Computed values

[HSE06 ΔSCF on r²SCAN geometries] amorphous indium-zinc oxide (1:2 In:Zn), O atom (neighbours Zn at 1.99 Å (which has 5 O), Zn at 2.00 Å (4 O), Zn at 2.01 Å (4 O), In at 2.15 Å (5 O); 2.54 Å from the defect) at interstitial H (charge -1; as H on metal; nearest metals Zn at 1.6 Å, Zn at 1.8 Å, Zn at 2.3 Å, Zn at 3.1 Å and In at 3.3 Å) (remark: not checked against measurements; a learned potential made the glass; usually not the lowest form at this charge; includes a lasting rearrangement of the glass; without the cell's charged background, about 0.2 eV higher per unit of positive charge): XPS chemical shift ΔEb of the O 1s level relative to its mean in the defect-free film = -0.47 eV
[PBEsol ΔSCF on r²SCAN+rVV10 geometries] a-Si3N4 with 4.3 NH2/nm² and 4.3 NH/nm², O atom (bonded to C and Hf; accepting an H bond from N; one of 3 alike) of intact adsorbed Hf(OMe)4, adsorption density 0.86 nm⁻² (remark: not checked against measurements; one small patch, and a learned potential made the glass; the surface is metastable, as it has a lower form): O 1s binding energy shift relative to O bonded to C and Hf in gas-phase Hf(OMe)4 = -1.41 eV
[r²SCAN ΔSCF on r²SCAN+rVV10 geometries] amorphous SiO2 surface at a coverage of 4.1 F atoms per nm², O atom (in C4H8O; bonded to C, and to Si of the surface) of reacted butanal (inserted into a surface Si-O bond), adsorption density 0.69 nm⁻² (remark: not checked against measurements; one small patch, and a learned potential made the glass; the surface is metastable, as it has a lower form; other products may be lower): core-level O 1s binding-energy shift (relative to O bonded to C in gaseous butanal) = 0.22 eV, initial-state part of the O 1s shift (relative to O bonded to C in gaseous butanal) = 1.20 eV, final-state (screening) part of the O 1s shift (relative to O bonded to C in gaseous butanal) = -0.98 eV
[HSE06 ΔSCF] HfO2/SiO2 (La-doped) on Si(001), O atom (bonded to 2 Si at 1.62 to 1.65 Å with an angle of 123°; 2.2 Å into the amorphous SiO2 from the Si/SiO2 interface at the channel's lower face) in a stack (remark: atoms' shifts narrowly missed their lab check; one small model of the interface): O 1s core-electron binding-energy shift ΔEb against the interior average of the amorphous SiO2 on the top face of the channel = -0.53 eV
[PBEsol ΔSCF on r²SCAN geometries] MIM structure with a monoclinic HfO2(010) dielectric, TiN(001) electrodes and 3.7 × 10¹⁴ cm⁻² of excess O, O atom (bonded to 2 Ti at 1.80 to 2.65 Å and 1 Hf at 1.96 Å; bonded to the added Ti; 1.8 Å into the monoclinic HfO2(010) from the electrode's outer plane) at Ti on Hf's site (3.2 Å into the monoclinic HfO2(010) from the electrode's outer plane) in a stack (remark: atoms' shifts narrowly missed their lab check; one small model of the interface; the shift's zero is unsure by a few tenths of an eV): O 1s core-level shift relative to the mean binding energy 3 to 5.5 Å from the metal in defect-free monoclinic HfO2(010) = -1.02 eV, O 1s binding energy shift due to initial-state effects, taking as reference the mean line 3 to 5.5 Å from the metal in the defect-free monoclinic HfO2(010) film = -0.36 eV, final-state relaxation contribution to the O 1s binding energy shift relative to the average for atoms 3 to 5.5 Å from the metal in pristine monoclinic HfO2(010) = -0.66 eV
[r²SCAN ΔSCF] corundum (Al2O3), Si–vacancy defect pair (Si_Al–v_O), charge +1, atom: O with 1 Si at 1.80 Å and 3 Al at 1.89 to 2.06 Å, 1.8 Å from the defect (remark: such values missed their lab check): EB(O 1s) − EB(O 1s, perfect crystal) = 0.56 eV, O 1s initial-state CLS vs. defect-free bulk = 0.89 eV, core-hole screening component of the oxygen 1s XPS chemical shift vs. the defect-free crystal = -0.33 eV
[HSE06 ΔSCF on r²SCAN+rVV10 geometries] adsorbate-free hexagonal La2O3(0001), O atom (in C2H3O2; bonded to C, and to 2 La of the surface; one of 2 alike) of reacted acetic acid (split into C2H3O2 (on La) and H (on O)), adsorption density 0.83 nm⁻² (remark: not checked against measurements; other products may be lower; a little less sure, as it converged slowly): O 1s core-electron binding energy shift (ΔCEBE) relative to O bound to C in an isolated AcOH molecule = -1.88 eV
[r²SCAN ΔSCF] diamond cubic Si, S–O defect pair (S_Si–O_i), charge +2, atom: O with 2 Si at 1.60 to 1.64 Å, part of the defect (remark: such values missed their lab check; one k-point can split like atoms by about 0.3 eV): O 1s core-level binding energy shift relative to interstitial O in charge state 0 = 1.01 eV, initial-state component of the O 1s XPS chemical shift, referenced to the oxygen interstitial in the 0 charge state = 1.02 eV, final-state contribution to the O 1s core-level shift relative to interstitial O in charge state 0 = -0.01 eV
[PBEsol ΔSCF on r²SCAN geometries] monoclinic O2Zr, Zr-site Cd, charge -2, atom: O with 2 Zr at 1.97 to 2.07 Å and 1 Cd at 2.20 Å, 2.2 Å from the defect (remark: such values missed their lab check): ΔEB(O 1s) relative to the same site in the perfect lattice = -0.77 eV, ΔEB(O 1s) relative to the perfect-crystal O site average = -0.99 eV
[HSE06 ΔSCF] Al2O3 film on a cation-terminated (001) In0.5Ga0.5As substrate, O atom (bonded to 3 Al at 1.80 to 2.04 Å and 1 In at 2.15 Å; 4.6 Å from the defect's centre; 1.4 Å into the amorphous Al2O3 from the interface) at an O vacancy (charge +2; 4.5 Å into the amorphous Al2O3 from the interface) in a stack (remark: atoms' shifts narrowly missed their lab check; one small model of the interface; the alloy is an ordered stand-in): core-level shift (CLS) of O 1s from its mean binding energy inside the pristine (defect-free) amorphous Al2O3 = 0.79 eV
[PBEsol ΔSCF on r²SCAN geometries] bixbyite In2O3 (space group Ia-3), In-site Ir, charge 0, on the In site with 6 O at 2.18 Å, atom: O with 1 Ir at 2.09 Å and 3 In at 2.16 to 2.22 Å, 2.1 Å from the defect (remark: such values missed their lab check): EB(O 1s) − EB(O 1s, perfect crystal) = 0.23 eV
[r²SCAN ΔSCF] amorphous 3:1:2 indium-gallium-zinc oxide, O atom (neighbours Ga at 1.84 Å (which has 4 O), Ga at 2.05 Å (5 O), Zn at 2.07 Å (5 O), In at 2.30 Å (4 O); 2.94 Å from the defect) at interstitial H (charge -1; as H on metal; nearest metals In at 1.7 Å, Ga at 2.9 Å, In at 3.0 Å, In at 3.4 Å and In at 3.4 Å) (remark: not checked against measurements; a learned potential made the glass; usually not the lowest form at this charge; without the cell's charged background, about 0.2 eV higher per unit of positive charge): XPS chemical shift ΔEb of the O 1s level relative to its mean in the defect-free film = 0.17 eV
[r²SCAN ΔSCF on HSE06 geometries] a-SiO2/a-InGaZnO4 stack (model 2), O atom (bonded to 1 Si at 1.61 Å, 1 Zn at 1.96 Å and 1 In at 2.31 Å; 0.1 Å into the amorphous SiO2 from the interface) in a stack (remark: atoms' shifts narrowly missed their lab check; one small model of the interface; includes this model's interface dipole): O 1s CLS vs. mean BE inside a-InGaZnO4 = 0.34 eV
[HSE06 ΔSCF on r²SCAN geometries] amorphous indium-zinc oxide (1:3 In:Zn), O atom (neighbours In at 2.08 Å (which has 5 O), Zn at 2.12 Å (5 O), Zn at 2.15 Å (4 O), In at 2.21 Å (5 O); 2.87 Å from the defect) at an O vacancy (charge +2; the missing O was bonded to 2 In and 2 Zn; nearest metals In at 1.6 Å, Zn at 2.8 Å, In at 2.8 Å, Zn at 3.2 Å and Zn at 3.2 Å) (remark: not checked against measurements; a learned potential made the glass; includes a lasting rearrangement of the glass; without the cell's charged background, about 0.2 eV higher per unit of positive charge): XPS chemical shift ΔEb of the O 1s level relative to its mean in the defect-free film = 0.30 eV
[HSE06 ΔSCF on r²SCAN geometries] rutile GeO2, As–vacancy defect pair (As_Ge–v_O), charge +1, atom: O with 1 As at 1.90 Å and 2 Ge at 1.90 to 1.97 Å, 1.9 Å from the defect (remark: such values missed their lab check): EB(O 1s) − EB(O 1s, perfect crystal) = 0.35 eV
[LAK ΔSCF on r²SCAN geometries] amorphous InGaZnO4, O atom (neighbours Ga at 1.83 Å (which has 4 O), In at 2.12 Å (5 O), In at 2.15 Å (5 O); 4.0 Å from the defect) at an O vacancy holding one H (charge +1; as H on metal; the missing O was bonded to 3 In; nearest metals In at 2.0 Å, In at 2.1 Å, In at 2.3 Å, Zn at 3.1 Å and In at 3.1 Å) (remark: not checked against measurements; a learned potential made the glass; without the cell's charged background, about 0.2 eV higher per unit of positive charge): XPS chemical shift ΔEb of the O 1s level relative to its mean in the defect-free film = -0.16 eV